Simulation summary

We ran r²SCAN+rVV10 on CsCe2US8 (space group P-1) and found that its field gradient Vzz (Cs) is -5.20 ×10²¹ V/m², its field gradient's asymmetry (Cs) is 0.32, its quadrupole coupling size (Cs) is 0.431 MHz and its highest NQR line (Cs) is 0.091 MHz.
We ran r²SCAN on Na3Mn3CrS8 (space group R-3m) and found that its field gradient Vzz (Na) is -0.65 ×10²¹ V/m², its field gradient's asymmetry (Na) is 0.02, its quadrupole coupling size (Na) is 1.64 MHz, its highest NQR line (Na) is 0.820 MHz, its field gradient Vzz (Mn) is -0.82 ×10²¹ V/m² and its field gradient's asymmetry (Mn) is 0.92.
When Ba2Sc2Sb2S (space group I4/mmm) is calculated with r²SCAN+rVV10, the field gradient Vzz (S) is 1.22 ×10²¹ V/m², the field gradient's asymmetry (S) is 0.00, the quadrupole coupling size (S) is 2.05 MHz and the highest NQR line (S) is 1.03 MHz.
When ZrTi2Ge (space group Cmcm) is calculated with r²SCAN, the field gradient Vzz (Zr) is -6.47 ×10²¹ V/m², the field gradient's asymmetry (Zr) is 0.46, the quadrupole coupling size (Zr) is 27.5 MHz, the highest NQR line (Zr) is 7.95 MHz, the field gradient Vzz (Ti) is 1.67 ×10²¹ V/m² and the field gradient's asymmetry (Ti) is 0.41.